Calculated properties

HSE06 with spin–orbit coupling run on Zn0.6875Mg0.3125Se0.8125Te0.1875/Hg0.125Mg0.875S0.5625Se0.4375 heterostructure, coherently strained to (001)-oriented InP finished: CBO (Hg0.125Mg0.875S0.5625Se0.4375 − Zn0.6875Mg0.3125Se0.8125Te0.1875) = -0.092 eV, VBO (Zn0.6875Mg0.3125Se0.8125Te0.1875 − Hg0.125Mg0.875S0.5625Se0.4375) = 0.856 eV, theoretical energy gap of Zn0.6875Mg0.3125Se0.8125Te0.1875 = 2.193 eV, theoretical energy gap of Hg0.125Mg0.875S0.5625Se0.4375 = 2.957 eV
r2SCAN with HSE06 band edges run on MoSi2 on Si(001), with segregated Zn (remark: this method failed its lab check) finished: electron barrier height = 0.64 eV, hole barrier height = 0.48 eV
r2SCAN+rVV10 run on PbTiO3(100) [P4mm] with a Ca5P3O12F(10-11) [P63/m] overlayer finished: W_sep = 1.10 J/m^2, shortest interatomic distance across the interface = 1.98 Å, interfacial dipole energy = -0.15 eV
r2SCAN+rVV10 run on NiAl(110) bonded to CoSi(001) (FeSi structure) finished: W_sep = 3.03 J/m^2, adhesion work (no more than twice the surface energy of the metal) = 3.03 J/m^2, θc = 59 deg, interface spacing = 1.90 Å